* sapphire (Al2O3), v_O–v_O pair: r2SCAN meta-GGA binding energy of the complex (positive if bound) for v_O•• + v_O•• ⇌ (v_O-v_O)•••• -0.73 eV, binding energy of the complex (positive if bound) for v_O• + v_O• ⇌ (v_O-v_O)•• 0.21 eV, binding energy of the complex (positive if bound) for v_O× + v_O• ⇌ (v_O-v_O)• 0.64 eV, binding energy of the complex (positive if bound) for v_O× + v_O× ⇌ (v_O-v_O)× 0.39 eV, binding energy of the complex (positive if bound) for v_O′ + v_O× ⇌ (v_O-v_O)′ 1.17 eV, binding energy of the complex (positive if bound) for v_O′′ + v_O× ⇌ (v_O-v_O)′′ 1.55 eV
* ordered Cd0.2Zn0.8Se (I-4m2), Li_Cd defect: DD-RSH-CAM (remark: further charges may be stable) (+/−) level relative to the valence band maximum 0.26 eV, (+/−) level's depth below the conduction band minimum 2.44 eV
* lithium niobite (LiNbO2), H_i defect: r2SCAN with HSE06 band edges (+/0) level relative to the valence band maximum 1.50 eV, (+/0) level's depth below the conduction band minimum 0.90 eV, (0/−) level relative to the valence band maximum 2.06 eV, (0/−) level's depth below the conduction band minimum 0.35 eV
* stibiocolumbite (NbSbO4), Cl_O defect, site 4a at 0.08 0.7 0.44: HSE06 hybrid DFT (remark: further charges may be stable) (+/0) level relative to the valence band maximum 3.13 eV, (+/0) level's depth below the conduction band minimum 0.59 eV
* ordered SnTe0.5Se0.5 (R3m), (0001)-oriented surface, outermost layer Sn, subsurface Te and, on the other side, outermost layer Se, subsurface Sn: r2SCAN+rVV10 surface energy averaged over both terminations 0.36 J/m2, mean tensile surface stress τ (in-plane average) 1.9 N/m
* NiRhBO5 (Cc): r2SCAN meta-GGA calculated smallest direct gap 0.26 eV
* anti-K2NiF4-type Ca4Bi2O, v_Bi defect: HSE06 hybrid DFT (2+/+) level relative to the valence band maximum 0.40 eV, (2+/+) level's depth below the conduction band minimum 1.02 eV, (+/0) level relative to the valence band maximum 1.43 eV, (+/0) level's depth below the conduction band minimum 0.00 eV
* KHgCoCl6 (C2): r2SCAN+U+rVV10 area-normalized exfoliation energy 11.3 meV Å⁻², E_exfoliation 43 meV per atom, vacuum level difference between the two sides of the monolayer 0.36 eV
* Cs2Li3GaO4 (Ibam), (011) surface, ending in Li over O, from the bulk band edges: r2SCAN meta-GGA ionization energy 3.53 eV
* Be2(BO3)F (R-3c), (10-14) surface, ending in O over Be, from the bulk band edges: r2SCAN meta-GGA conduction band minimum below the vacuum level 1.66 eV
* BaGaSnH (P3m1), La_Ba defect: r2SCAN with HSE06 band edges (+/0) level relative to the valence band maximum 0.82 eV, (+/0) level's depth below the conduction band minimum 0.00 eV
* monoclinic HfO2, In_Hf–Mg_Hf pair: HSE06 hybrid DFT (remark: the host may rearrange around In_Hf–Mg_Hf(+1)) net spin moment at charge +1 2 Bohr magnetons
* W2MoSe6 (P-6m2), H_i defect: r2SCAN+rVV10 with HSE06 band edges unpaired-electron count n_unp at a net charge of +1 0.00, unpaired-electron count n_unp at a net charge of 0 1, unpaired-electron count n_unp at a net charge of -1 0.00
* L10 CoPt (P4/mmm), dilute Ga impurity: r2SCAN meta-GGA (remark: it replaces Co) dissolution energy at saturation 0.18 eV, ΔV 3.9 Å³ per solute atom
* CaPdBN (P4/nmm), (101) surface, ending in Ca over Pd: r2SCAN meta-GGA γ_surf 1.39 J/m2
* Cs3SmP2S8 (P2_1/c), (0 0 1)-oriented surface, outermost layer Cs, subsurface S, from the bulk band edges: r2SCAN+rVV10 (remark: 4f levels left out) conduction band minimum below the vacuum level 1.72 eV
* Cd0.629Ge0.371Te (F-43m), random alloy: r2SCAN+rVV10 (remark: The cell didn't keep the structure that is given, since its atoms moved up to 1.2 Å from their sites and it was strained by 14%, so its values are those of a distorted form) volume 32.3 Å³/atom
* AgCu2PS4 (Pmn21), (120) surface, ending in CuS over Ag, S and 2 S: r2SCAN meta-GGA outward relaxation of surface Cu atoms relative to the slab center -0.60 Å, outward relaxation of surface S atoms relative to the slab center 0.06 Å
* yavapaiite-type BaGe(PO4)2, v_O defect, site 4i at 0.32 0 0.88, in the growth that favours it most: r2SCAN with HSE06 band edges (remark: further charges may be stable) midgap formation energy 1.70 eV
* zinc-blende CdTe (F-43m): r2SCAN+rVV10 energy above the ground-state hull 0.0 meV per atom, cohesion energy 2.43 eV/atom, calculated density 5.75 g/cc, formation enthalpy with spin-orbit coupling -0.509 eV/atom; vs measured: cohesive energy 99 kcal/mol, density 5.8569 g/cm³ (sphalerite, 298 K, X-ray density), formation enthalpy -24.1 kcal/mol
* CaPtAs (I41md), (101) surface, ending in half a plane of Ca over Ca and As: r2SCAN meta-GGA WF 3.54 eV
* Sc4Ru3Al (R-3m), (01-12) surface, ending in 2 Sc over 2 Ru and, on the other side, ending in RuAl over 2 Sc: r2SCAN meta-GGA surface energy averaged over both terminations 2.07 J/m2, mean tensile surface stress τ (in-plane average) 2.0 N/m
* Zn2V2O7 (P-1), (0 0 1)-oriented surface, outermost layer 2 O, subsurface Zn: r2SCAN meta-GGA mean of the two principal surface stresses (tension positive) 3.7 N/m
* diamond cubic Si (Fd-3m), Au on Si's site next to interstitial Cr: HSE06 hybrid DFT (+/0) level relative to the valence band maximum 0.24 eV, (+/0) level's depth below the conduction band minimum 0.90 eV, (0/−) level relative to the valence band maximum 1.02 eV, (0/−) level's depth below the conduction band minimum 0.12 eV